Computed values

tetragonal Th2SbON [I-4m2, #119] / r2SCAN+rVV10 / V/N 20.9 A^3/atom
orthorhombic Sc3AsO6 [Pbca, #61] / r2SCAN+rVV10 / density 4.12 g cm⁻³ / ΔE vs. competing phases 113 meV atom⁻¹ / cohesive energy Ec 6.43 eV per atom
V(AsO4)F [P212121] / r2SCAN+U+rVV10 / density 3.69 g cm⁻³ / ΔE vs. competing phases 11 meV atom⁻¹
orthorhombic strontium calcium silicide (Sr4CaSi2) [Pbam, #55] / r2SCAN / total magnetic moment per atom 0.00 μB per atom
orthorhombic yttrium manganese fluoride (YMnF7) [Pmmn, #59] / a learned potential, on a structure that the potential relaxed and DFT didn't / V_MLIP (MLIP-relaxed geometry, not DFT-relaxed) 11.74 A^3/atom / MLIP formation energy (MLIP-relaxed structure, no DFT relaxation) -3.210 eV per atom / energy relative to competing phases from a machine-learning potential, on a geometry optimized with the potential but not with DFT 114 meV atom⁻¹
orthorhombic calcium bismuth iron oxide (CaBiFeO4) [Pbca, #61] / r2SCAN+U / total magnetic moment per atom 0.00 μB per atom
cubic barium lanthanum oxide (BaLaO2) [Fd-3m, #227] / r2SCAN / V/N 18.9 A^3/atom
monoclinic bismuth selenide (Bi4Se5) [C2/m, #12] / r2SCAN+rVV10 / V/N 29.5 A^3/atom
Na2Sn2Se3 [C2/c] / rev-vdW-DF2 / V/N 28.0 A^3/atom
hexagonal tantalum manganese iron germanide (TaMnFe3Ge) [P6_3mc, #186] / r2SCAN+rVV10 / V/N 12.9 A^3/atom
Cu2ZnMnIn2O6 [Pm], start: HSE06 / spin-polarised G₀W₀@HSE06 (with r2SCAN+U's spin-orbit coupling added) / G0W0(HSE06) quasiparticle gap including SOC 2.07 eV / CBM spin splitting (G0W0+SOC, HSE06 starting point) 0.00 eV / energy of the lowest unoccupied d state above the CBM (G0W0 on HSE06, with SOC) 4.21 eV
cubic Mg4CoNi intermetallic [F-43m, #216] / r2SCAN / total magnetic moment per atom 0.24 μB per atom
double perovskite Ca2FeSbO6 / r2SCAN+U / V/N 11.7 A^3/atom
Na4Sn2OsVO12 [P-1] / HSE06 / calculated VBM–CBM gap 1.08 eV
tetragonal spinel CoV2O4, double counting: fixed, bands: pbesol, kelvin: 600 / PBEsol+DMFT at 600 K with a fixed double counting, paramagnetic / band gap of the paramagnetic state from DMFT 0.0 eV / largest screened local moment along one axis from paramagnetic DMFT 2.77 μ_B / maximum instantaneous local moment along a single axis (DMFT) 2.81 μ_B
HfRuTaO7 [P2/c] / r2SCAN+rVV10 / V/N 11.6 A^3/atom